the reaction AlH2I* → AlH2* + I* on Al/Cu-terminated θ-CuAl2(101) by r2SCAN+rVV10//rev-vdW-DF2 (remark: this method puts whole depositions too far uphill) -> reaction energy for separately adsorbed reactants and products -0.21 eV